bare RuAl(110), surface Ru atom (bonded to 6 Al and 4 Ru, and to Al of the adsorbate; level with the adsorbate-free surface's top heavy atom) beside reacted AlCl3 (split into AlCl2 (on Ru) and Cl (on Al and Ru)), coverage 1.00 per nm²; r2SCAN on r2SCAN+rVV10 geometries (remark: other products may be lower); Ru Bader charge (ground state) -2.38 e; final-state partial charge on Ru from Bader analysis, including the charge of the core hole -2.13 e
bare Ru(0001), surface Ru atom (bonded to 9 Ru, and to Se of the adsorbate; level with the adsorbate-free surface's top heavy atom) beside intact adsorbed H2Se, coverage 0.99 per nm²; r2SCAN on r2SCAN+rVV10 geometries (remark: at best metastable, as a reacted form is lower); Ru Bader charge (ground state) -0.04 e; final-state partial charge on Ru from Bader analysis, including the charge of the core hole -0.32 e
an extra Ru atom in amorphous Hf2Si2O5N2, charge +1, mean over cells; r2SCAN (remark: a learned potential made the glass); QTAIM charge of Ru at the start of migration 0.64 e; net spin moment at the initial site of the migration path 1 μB; NN distance of Ru (initial state, IS, of the migration path) 2.08 Å; strain energy of the glass in the initial state of migration 1.58 eV